DFT results

HSE06@PBE run on ordered Sn0.25Ge0.75Se, isolated sheet (remark: doubtful) finished: ionization energy = 4.64 eV
optB88-vdW run on zirconium disulphide (ZrS2), isolated sheet finished: ionization energy = 6.77 eV
PBE+SOC run on platinum(IV) selenide (PtSe2), isolated sheet, biaxial in-plane strain ε = +1.5% finished: ionization energy = 5.63 eV
HSE06@PBE run on dibismuth triselenide (Bi2Se3), isolated sheet finished: ionization energy = 6.02 eV
revPBE run on V2O5, sheet, +1.5% biaxial strain in its plane finished: ionization energy = 8.44 eV
HSE06 run on SnZnBr6, isolated sheet, biaxial in-plane strain ε = +1% finished: ionization energy = 8.01 eV
PBE run on MoWSeS2Te, isolated sheet, uniaxial Δa/a0 = +0.8%, with a the shortest lattice vector (remark: doubtful) finished: ionization energy = 5.76 eV
HSE06@PBE run on molybdenum(IV) selenide (MoSe2), isolated sheet, biaxial in-plane strain ε = +1.5% finished: ionization energy = 5.49 eV
PBE+D4 run on dibismuth tritelluride (Bi2Te3), isolated sheet finished: ionization energy = 5.38 eV
r2SCAN run on Bi3SbTe6, sheet, -2.4% biaxial strain in its plane finished: ionization energy = 5.11 eV
HSE06@PBE run on ordered Hg0.5Zn0.5Cl2, isolated sheet finished: ionization energy = 8.37 eV
PBEsol run on BiSb3Te6, isolated sheet, biaxial in-plane strain ε = +3% (remark: doubtful: the k-points may have missed a band edge, or a crossing of bands) finished: ionization energy = 5.24 eV
r2SCAN run on gallium monoselenide (GaSe), isolated sheet finished: ionization energy = 6.07 eV
MS2 run on Mo2W2S5Se3, isolated sheet, uniaxial ΔL/L0 = +2.4% along the in-plane direction orthogonal to a shortest lattice vector (remark: doubtful) finished: ionization energy = 5.44 eV
HSE06 run on Sc2SeTe2, isolated sheet finished: ionization energy = 5.51 eV
PBEsol+D3 run on InBi2SbTe6, isolated sheet (remark: doubtful) finished: ionization energy = 5.18 eV
LDA run on ordered GaSe0.25S0.75, isolated sheet, uniaxial strain of +1.6% in the sheet plane, transverse to the shortest primitive vector, no Poisson relaxation (remark: doubtful) finished: ionization energy = 6.34 eV
revPBE+D3(BJ) run on CuTe2Br, sheet, on the lattice of CuTe2Cl finished: ionization energy = 4.81 eV
HSE06 run on MoSeTe, isolated sheet (remark: doubtful) finished: ionization energy = 5.92 eV
PBEsol run on lithium bromide (LiBr), isolated sheet, biaxial in-plane strain ε = +0.8% finished: ionization energy = 7.27 eV
PBE run on GeBiSbTe4, isolated sheet finished: ionization energy = 5.08 eV
WC run on ReVS4, isolated sheet, at the lattice parameters of WReS4 finished: ionization energy = 5.60 eV
HSE06@PBE run on Bi2MgSe4, isolated sheet finished: ionization energy = 5.38 eV
HSE06@PBE run on BiSbSeTe2, isolated sheet finished: ionization energy = 5.30 eV
PBEsol run on HgPbSe2, isolated sheet, biaxial in-plane strain ε = -0.75% finished: ionization energy = 5.62 eV
r2SCAN run on MoTe2, sheet finished: ionization energy = 5.06 eV
PBE run on PdPtSe2S2, isolated sheet, biaxial in-plane strain ε = -0.8% finished: ionization energy = 5.43 eV
PBEsol run on In2BiSbTe6, isolated sheet, uniaxial Δa/a0 = -1%, with a the shortest lattice vector (remark: doubtful) finished: ionization energy = 5.22 eV
PBEsol+D3 run on InBiSe3, isolated sheet, biaxial in-plane strain ε = +1.5% (remark: doubtful) finished: ionization energy = 5.80 eV
r2SCAN run on Pt2Sn2S4Te3Se, isolated sheet (remark: doubtful) finished: ionization energy = 4.84 eV
LDA run on cadmium dibromide (CdBr2), isolated sheet, at the lattice parameters of CdCl2 finished: ionization energy = 7.16 eV
PBE run on ordered Bi2Se1.5Te1.5, isolated sheet, at the lattice parameters of Bi4S3Te3 finished: ionization energy = 5.59 eV